Within transition-state theory on optB88-vdW//r²SCAN+rVV10, the reaction O-H* + HfCl4 → O-HfCl3* + HCl at a full inhibitor layer of hexafluoroacetylacetone (enol) (bound by Hhfac + OH* → C5HO2F6* + H2O; 2.5 per nm²), less one molecule per cell, on OH-terminated amorphous HfO₂ (6.7 OH nm⁻²) (1.19 nm² periodic slab, gas held at 10 Pa) (remark: not checked against measurements; one patch of a glass that a learned potential made; the reference layer relaxed to a lower form; with estimated vibrations) is found to have a Arrhenius activation energy of the reaction from the adsorbed state (250 °C) of 0.55 eV, a log10 of the rate constant of the reaction from the adsorbed state in s⁻¹ (250 °C) of 7.8, a log10 of the reverse rate constant in s⁻¹ (250 °C) of 10.3, a Arrhenius activation energy of desorption of the gaseous product (250 °C) of 0.51 eV, a log10 of the rate constant of desorption of the gaseous product in s⁻¹ (250 °C) of 9.3 and a log10 of the reaction probability per collision (250 °C) of 0.0.
The reaction Ru(tmm)(CO)3 → Ru(tmm)(CO)2* + CO* (Ru(tmm)(CO)3 = tricarbonyl(trimethylenemethane)ruthenium) at a full inhibitor layer of benzoic acid (bound by PhCOOH → C7H5O2* + ½ H2; 5.6 per nm²) on clean (100)-oriented TiN surface (1.78 nm² periodic slab, gas held at 10 Pa) was studied in transition-state theory on rev-vdW-DF2//r²SCAN+rVV10 (remark: not checked against measurements; a surface atom is drawn up, over an unknown barrier; from a constrained structure, not a true saddle; with estimated vibrations), where its Arrhenius activation energy of the reaction from the adsorbed state (250 °C) equals 6.99 eV, its log10 of the rate constant of the reaction from the adsorbed state in s⁻¹ (250 °C) equals -56.1 and its log10 of the reaction probability per collision (250 °C) equals -71.5.
Within transition-state theory on r²SCAN+rVV10, the reaction C8H11O2Si* + H2O → C8H12O3Si + H* at a full inhibitor layer of trimethoxy(phenyl)silane (bound by SiPh(OMe)3 + H* → SiC8H11O2* + CH4O; 2.1 per nm²) on amorphous SiO2 with 4.1 OH per nm² (1.45 nm² cell, gas at 10 Pa) (remark: this method missed its lab check on layers' densities and losses; a higher saddle may lie on the way; one patch of a glass that a learned potential made; the slab has a lower form) is found to have a Arrhenius activation energy of the reaction from the adsorbed state (250 °C) of 1.57 eV, a log10 of the prefactor of the reaction from the adsorbed state in s⁻¹ (250 °C) of 12.0, a log10 of the rate constant of the reaction from the adsorbed state in s⁻¹ (250 °C) of -3.1, a log10 of the reverse rate constant in s⁻¹ (250 °C) of 2.0 and a log10 of the reaction probability per collision (250 °C) of -13.4.
The reaction C2H5O* + H2O → EtOH + OH* at a full inhibitor layer of ethanol (bound by EtOH + OH* → C2H5O* + H2O; 5.7 per nm²) on native cobalt oxide, modelled as wurtzite CoO(0001) with 5.7 bridging OH/nm² (1.40 nm² periodic slab, gas held at 10 Pa) was studied in transition-state theory on rev-vdW-DF2//r²SCAN+rVV10 (remark: r2SCAN+rVV10 missed its lab check on layers' densities and losses; includes a rearrangement of the surface; the reference surface relaxed to a lower form; this method nearly closes the oxide's gap), where its Arrhenius activation energy of the reaction from the adsorbed state (250 °C) equals 0.59 eV and its log10 of the rate constant of the reaction from the adsorbed state in s⁻¹ (250 °C) equals 7.8.
Within transition-state theory on optB88-vdW//r²SCAN+rVV10, the reaction Al(iBu)3 → C12H26Al* + H* (by C-H scission; Al(iBu)3 = triisobutylaluminium) at a full inhibitor layer of butanethiol (bound by BuSH → C4H9S* + ½ H2; 6.1 per nm²) on clean tungsten (110) surface (1.48 nm² periodic slab, gas held at 10 Pa) (remark: not checked against measurements; from a constrained structure, not a true saddle; with estimated vibrations) is found to have a Arrhenius activation energy of the reaction from the adsorbed state (250 °C) of 5.16 eV, a log10 of the rate constant of the reaction from the adsorbed state in s⁻¹ (250 °C) of -37.9 and a log10 of the reaction probability per collision (250 °C) of -51.0.
Within transition-state theory on r²SCAN+rVV10, the reaction Mo(CO)2(NO)* + H2 → MoH(CO)2(NO)* + H* (with that H on an atom that held the fragment) on Cu2O(100) with 5.6 bridging OH per nm² (a model of copper's native oxide), carrying the product of O-H* + Mo(MeCp)(CO)2(NO) → O-Mo(CO)2(NO)* + MeCpH (1.43 nm² periodic slab, gas held at 10 Pa) (remark: not checked against measurements) is found to have a Arrhenius activation energy of the reaction from the adsorbed state (250 °C) of 0.98 eV, a log10 of the prefactor of the reaction from the adsorbed state in s⁻¹ (250 °C) of 12.7, a log10 of the rate constant of the reaction from the adsorbed state in s⁻¹ (250 °C) of 3.3, a log10 of the reverse rate constant in s⁻¹ (250 °C) of 1.0 and a log10 of the forward rate per site in s⁻¹, ignoring the reverse reaction (250 °C) of -6.8.
The reaction HfCp2Me2 → C12H15Hf* + H* (by C-H scission; HfCp2Me2 = bis(cyclopentadienyl)dimethylhafnium) at a full inhibitor layer of trimethoxy(propyl)silane (bound by Si(nPr)(OMe)3 → SiC6H15O3* + ½ H2; 1.9 per nm²), less one molecule per cell, on clean ruthenium (0001) surface (1.57 nm² periodic slab, gas held at 10 Pa) was studied in transition-state theory on optB88-vdW//r²SCAN+rVV10 (remark: not checked against measurements; with estimated vibrations), where its Arrhenius activation energy of the reaction from the adsorbed state (250 °C) equals 0.42 eV, its log10 of the rate constant of the reaction from the adsorbed state in s⁻¹ (250 °C) equals 9.0, its log10 of the reverse rate constant in s⁻¹ (250 °C) equals 4.5 and its log10 of the reaction probability per collision (250 °C) equals 0.0.
Within transition-state theory on rev-vdW-DF2//r²SCAN+rVV10, the reaction Ru(PhEt)* + H2 → Ru(H2)* + PhEt on amorphous MoO3 with 4.1 OH per nm² (a model of molybdenum's native oxide), carrying the product of Ru(PhEt)(Et-chd) → Ru(PhEt)* + Et-chd (1.46 nm² periodic slab, gas held at 10 Pa) (remark: not checked against measurements; a lower path may exist; a structure isn't fully relaxed; from a constrained structure, not a true saddle; includes a rearrangement of the surface; its electronic state is in doubt; one patch of a glass that a learned potential made; the precursor's own reaction is doubtful; with estimated vibrations) is found to have a Arrhenius activation energy of the reaction from the adsorbed state (250 °C) of 0.73 eV and a log10 of the rate constant of the reaction from the adsorbed state in s⁻¹ (250 °C) of 7.5.
The reaction Rh(acac)3 → C15H20O6Rh* + H* (by C-H scission; Rh(acac)3 = tris(acetylacetonato)rhodium) on clean copper (111) surface (1.48 nm² periodic slab, gas held at 10 Pa) was studied in transition-state theory on optB88-vdW//r²SCAN+rVV10 (remark: r2SCAN+rVV10 missed its lab check on sticking probabilities; a lower, reacted state exists), where its Arrhenius activation energy of the reaction from the adsorbed state (250 °C) equals 0.86 eV, its log10 of the rate constant of the reaction from the adsorbed state in s⁻¹ (250 °C) equals 4.0, its log10 of the reverse rate constant in s⁻¹ (250 °C) equals 6.4 and its log10 of the reaction probability per collision (250 °C) equals -8.0.
Within transition-state theory on HSE06-D3(BJ)//r²SCAN+rVV10, the reaction Ru(acac)(CO)2* + H2 → RuH(CO)2* + Hacac on amorphous Si3N4 with 4.3 NH2 and 4.3 NH per nm², carrying the product of N-H* + Ru(acac)2(CO)2 → N-Ru(acac)(CO)2* + Hacac (2.33 nm² periodic slab, gas held at 10 Pa) (remark: not checked against measurements; its edge-sharing tetrahedra may be unusually reactive; one patch of a glass that a learned potential made; the precursor's own reaction is doubtful; the slab has a lower form) is found to have a Arrhenius activation energy of the reaction from the adsorbed state (250 °C) of 0.97 eV, a log10 of the rate constant of the reaction from the adsorbed state in s⁻¹ (250 °C) of 3.2, a log10 of the reverse rate constant in s⁻¹ (250 °C) of 6.3 and a log10 of the reaction probability per collision (250 °C) of -8.9.
The reaction HfCl4 → HfCl3* + Cl* at a full inhibitor layer of pyridine (bound by pyridine → C5H4N* + ½ H2; 4.2 per nm²), less one molecule per cell, on clean platinum (111) surface (1.67 nm² periodic slab, gas held at 10 Pa) was studied in transition-state theory on r²SCAN+rVV10 (remark: not checked against measurements; from a constrained structure, not a true saddle; the inhibitors move aside, over an unknown barrier; the top may be a constrained point on the way into the layer; with estimated vibrations), where its Arrhenius activation energy of the reaction from the adsorbed state (250 °C) equals 0.37 eV, its log10 of the prefactor of the reaction from the adsorbed state in s⁻¹ (250 °C) equals 13.5, its log10 of the rate constant of the reaction from the adsorbed state in s⁻¹ (250 °C) equals 10.0, its log10 of the reverse rate constant in s⁻¹ (250 °C) equals 3.0 and its log10 of the forward rate per site in s⁻¹, ignoring the reverse reaction (250 °C) equals 4.1.
Within transition-state theory on ωB97M-V//r²SCAN+rVV10, the reaction O-H* + ZnEt2 → O-ZnEt* + C2H6 (ZnEt2 = diethylzinc) at a full inhibitor layer of aniline (bound by aniline + OH* → C6H6N* + H2O; 4.5 per nm²), less one molecule per cell, on amorphous Al2O3 with 7.2 OH per nm² (1.11 nm² cell, gas at 10 Pa) (remark: not checked against measurements; crowded by its periodic images; one patch of a glass that a learned potential made; the slab has a lower form; with estimated vibrations) is found to have a Arrhenius activation energy of the reaction from the adsorbed state (250 °C) of 0.83 eV and a log10 of the rate constant of the reaction from the adsorbed state in s⁻¹ (250 °C) of 2.9.
Within transition-state theory on HSE06-D3(BJ)//r²SCAN+rVV10, the reaction Mo(PhEt)2 → Mo(PhEt)* + PhEt (Mo(PhEt)2 = bis(ethylbenzene)molybdenum) on 4H-SiC(0001), with one OH on each top Si atom (0.98 nm² cell, gas at 10 Pa) (remark: r2SCAN+rVV10 missed its lab check on sticking probabilities; a lower path may exist; an electron probably moves on adsorption; crowded by its periodic images; on the hexagonally stacked one of this polytype's two terraces; the path was followed in a higher electronic state; the saddle covers only part of the step; the saddle may be that of another motion) is found to have a Arrhenius activation energy of the reaction from the adsorbed state (250 °C) of 2.34 eV and a log10 of the rate constant of the reaction from the adsorbed state in s⁻¹ (250 °C) of -9.1.
Within transition-state theory on optB88-vdW//r²SCAN+rVV10, the reaction O-H* + HfCl4 → O-HfCl3* + HCl at a full inhibitor layer of butanethiol (bound by BuSH + OH* → C4H9S* + H2O; 3.8 per nm²), less one molecule per cell, on disordered RuO₂ layer on Ru(0001), with 3.8 OH per nm² (a model of ruthenium's native oxide) (1.57 nm² periodic slab, gas held at 10 Pa) (remark: not checked against measurements; its electronic state is in doubt; one patch of a glass that a learned potential made; the reference layer relaxed to a lower form; with estimated vibrations) is found to have a Arrhenius activation energy of the reaction from the adsorbed state (250 °C) of 0.97 eV, a log10 of the rate constant of the reaction from the adsorbed state in s⁻¹ (250 °C) of 3.7, a log10 of the reverse rate constant in s⁻¹ (250 °C) of 10.3 and a log10 of the reaction probability per collision (250 °C) of -0.7.